Simulation summary

Calculations on Nb1 Rh1 [Cmmm] with PBEsol+SOC yield a density of states N(E) averaged over approximately EF ± 0.2 eV of 0.925 states/eV per atom and an average electron speed at the Fermi level of 3.826 10⁵ m/s.

With PBEsol+SOC, we obtain for Mn2 V1 [Fd3̄m] a density of states N(E) averaged over approximately EF ± 0.2 eV of 1.733 states/eV per atom.

Calculations on As3 Ga1 In3 P1 [P4/mmm] ((001) in-plane biaxial strain of +1.2%) with HSE06 hybrid DFT yield a density of states N(E) averaged over approximately EF ± 0.2 eV of 0.438 states/eV per atom.

With DFT (PBEsol), we obtain for Cu1 Ga1 Mg4 [I422] (pressure: 4 GPa) a density of states N(E) averaged over approximately EF ± 0.2 eV of 0.369 states/eV per atom.